We ran PBE0-D3(BJ) on the gas-phase reaction CrCp2 → CrCp + Cp (remark: a ground state's spin is unsure) and found that its closest Cr···C distance to the leaving ligand in the undissociated reactant is 2.117 Å, its longest Cr-C(leaving ligand) distance in the reactant geometry is 2.208 Å, its Wiberg-Mayer bond order to the leaving group (total) is 1.49, its q_Bader(leaving ligand) in the reactant is -0.57 e and its vertical electronic dissociation energy (unrelaxed fragments) is 430 kJ mol⁻¹.

We ran HSE06 on Te-substitutional Cl in freestanding ML GaTe (remark: not checked against measurements) and found that its ΔHf(q = 0) vs Cl2 gas and solid Te is 0.54 eV.

We ran ωB97M(2)//PBE0-D3(BJ) on the gas-phase reaction SnCl3(NiPr2) → SnCl3(NHiPr) + propene (remark: not checked against measurements) and found that its ΔH^‡(298 K), single step is 281.2 kJ mol⁻¹.

When the decomposition of surface-bound Al(CH3)2Br to surface-bound Al(CH3)2 and bromine adatom on Mo(321) is calculated with rev-vdW-DF2 (remark: the barrier may be too low, as DFT didn't follow the whole path), the breaking Al-Br bond distance at the TS is 3.71 Å, the imaginary frequency of the transition state (magnitude, rigid slab) is 38 1/cm, the net Bader charge on the adsorbate in the activated complex is -0.41 e and the ΔZPE‡ (forward) is -0.02 eV.

When the gas-phase dissociative electron attachment e⁻ + AlMe(SH) → Al(SH) + CH3⁻ is calculated with PBE0-D3(BJ)//ωB97X-D3(BJ) (remark: not checked against measurements), the thermodynamic energy threshold E_thr at 0 K is 1.89 eV.

We ran ωB97M-V//PBE0-D3(BJ) on the gas-phase reaction Ru(thd)2(CO)2 + H2 → RuH(thd)(CO)2 + Hthd (thd: 2,2,6,6-tetramethyl-3,5-heptanedionato) (remark: not checked against measurements; oxidative addition wasn't searched) and found that its enthalpy of activation at 298 K (one step, relative to separated reactants) is 154.2 kJ mol⁻¹, its activation Gibbs energy ΔG‡ at 298 K and 1 bar for a single step, with separated reactants as the zero of energy is 185 kJ mol⁻¹, its activation Gibbs energy ΔG‡ at 500 K and 1 bar for a single step, with separated reactants as the zero of energy is 207 kJ mol⁻¹ and its activation Gibbs energy ΔG‡ at 700 K and 1 bar for a single step, with separated reactants as the zero of energy is 229 kJ mol⁻¹.

When an N atom (in C9H17HfN2; bonded to 2 C and Hf) of the adsorbed product of the step HfCp(NMe2)3 → Hf(C5H5)(NMe2)2* + NMe2* on pristine p(2×2)-reconstructed Si(100) with buckled dimers (at a coverage of 0.85/nm²) is calculated with HSE06 ΔSCF on r²SCAN+rVV10 geometries (remark: not checked against measurements; the product may have lower forms), the N 1s core-level shift relative to N bonded to 2 C and one Hf in gas-phase CpHf(NMe2)3 is 0.53 eV.

When gaseous PtOF (name: fluorooxoplatinum) is calculated with binary-encounter-Bethe (BEB) theory on Hartree-Fock orbitals with an ωB97M-V threshold (remark: not checked against measurements; its ionization threshold is unsure; Hartree-Fock's electronic state may differ from DFT's; a ground state's spin is unsure), the total EI cross section (12 eV) is 0.0336 Å², the total EI cross section (15 eV) is 0.472 Å², the total EI cross section (20 eV) is 1.78 Å², the total EI cross section (30 eV) is 4.05 Å², the total EI cross section (50 eV) is 6.22 Å² and the total EI cross section (70 eV) is 6.99 Å².

We ran r²SCAN+rVV10 on rescaled rev-vdW-DF2 geometries on a layer of atomic F on the Al/Sc-terminated Al3Sc(111) surface (4.6 fluorine atoms per square nanometer) (remark: the same calculation in rev-vdW-DF2 missed its lab check on pure metals) and found that its mean adsorption energy per F atom (F taken from gaseous HF minus ½ H2, negative if exothermic) is -1.94 eV.

When B on Si's site next to C on Si's site in beta-Si3N4 [P63/m] (in its lowest form at each charge) is calculated with r²SCAN (remark: the supercell may bias an open shell's anisotropy; not checked against measurements), the algebraically smallest eigenvalue of Pij, the elastic dipole tensor, in the +1 charge state with EF at the valence-band edge (positive if the crystal expands) is -32.7 eV, the P2 (principal elastic dipole components ordered P1 ≤ P2 ≤ P3, positive = expansive), q = +1, EF = E_VBM is -14.8 eV and the highest principal component of the elastic dipole tensor, P_max (charge state +1, Fermi level at the valence band maximum, positive for expansion of the host) is -3.7 eV.

When an H atom (nearest O at 0.974 and 2.12 Å; its O has Zn at 2.06 Å (which has 4 O), Zn at 2.08 Å (5 O), In at 2.23 Å (7 O)) at an O vacancy holding two H (charge +1; as one H on metal and a hydroxyl; the missing O was bonded to 1 In and 2 Ga; nearest metals Ga at 2.0 Å, Ga at 2.2 Å, In at 2.3 Å, Zn at 2.9 Å and Zn at 3.0 Å) in glassy InGaZnO4 is calculated with r²SCAN (remark: not checked against measurements; a learned potential made the glass; it may ionize in a larger cell; this form is never the stable one in HSE06), the one-third of the trace of the ¹H hyperfine tensor is -8.7 MHz, the weakest principal hyperfine coupling to the hydrogen-1 nucleus is 15.7 MHz, the ¹H hyperfine coupling tensor principal component (intermediate in magnitude) is -19.5 MHz and the largest-magnitude principal value of the ¹H hyperfine tensor is -22.3 MHz.

We ran one-shot HSE06 on r²SCAN+rVV10 orbitals and geometries on a freestanding ZrO2 membrane with (112) faces and 8 cation layers, derived from the tetragonal P42/nmc polymorph (indexed with a = 3.6 Å, b = 3.6 Å, c = 5.2 Å, coverage of 1 H2O per 37 Å² on each surface) (remark: this method missed its lab check; it may have no barrier to the lower form; sensitive to the arrangement of H; only metastable; the k-mesh can miss a band edge) and found that its average bulk-referenced IP of the two surfaces is 8.39 eV.

We ran r²SCAN+rVV10 on the reaction O-H* + SiMe(NMe2)3 → O-SiMe(NMe2)2* + HNMe2 (SiMe(NMe2)3 = tris(dimethylamino)(methyl)silane) on amorphous Al2O3 with 7.2 OH/nm² (1.11 nm² surface unit cell) (remark: one patch of a glass that a learned potential made; the slab has a lower form) and found that its dTS(H–N) of the bond formed in the reaction is 1.18 Å, its dTS(Si–O) of the bond formed in the reaction is 2.85 Å, its O–H separation at the saddle point for the bond that breaks is 1.31 Å, its Si–N separation at the saddle point for the bond that breaks is 1.85 Å, its minimum possible magnitude of the transition state's imaginary frequency is 199 1/cm and its zero-point energy correction to the transition-state energy relative to the separated reactants is 0.09 eV.

We ran r²SCAN ΔSCF on r²SCAN+rVV10 geometries on a surface Ru atom (bonded to 6 Al and 4 Ru, and to Cl and Mo of the adsorbate; 0.2 Å above the adsorbate-free surface's top heavy atom) beside reacted MoOCl4 (split into Cl3MoO (on Al and Ru) and Cl (on Al and Ru)) on pristine RuAl(110) (at a coverage of 1.00/nm²) (remark: its lab check passed, but had no case like this; its calibration, in a metal, may not carry over; other products may be lower) and found that its BE(Ru 3d5/2) relative to the Fermi edge with single-line experimental calibration is 278.89 eV.

We ran r²SCAN-D4/SMD//B3LYP-D4 with no outer waters on the aqueous conversion of [Ge(C2H2O3)(OH)2(H2O)] (trigonal bipyramidal, singlet, ligand bound by 1 alcohol O and 1 carboxyl O) to [Ge(C2H3O3)(OH)3] (tetrahedral, singlet, ligand bound by 1 alcohol O, protonated at carboxyl O) (balanced by liquid water; ligand, in any protonation state: glycolate) (remark: not checked against measurements) and found that its standard-state Gibbs free energy change (25 °C) is 10.5 kJ mol⁻¹.

When a wurtzite-type Zn0.67Mg0.33O(0001) capacitor with N-terminated TiN(111) electrodes at zero bias (single-domain film of 8 cation layers, zigzag-chain ordering of the minority cation, abrupt interfaces, rocksalt TiN coherently strained to the film) is calculated with LDA on r²SCAN+rVV10 geometries (remark: not checked against measurements; the electrode is strained by up to 6.1%; an electrode reconstructed; a band edge is near the Fermi level in r2SCAN+rVV10, so carriers may spill into the film), the out-of-plane electric field Ez inside the film (negative if antiparallel to P) is 3.7 MV/cm.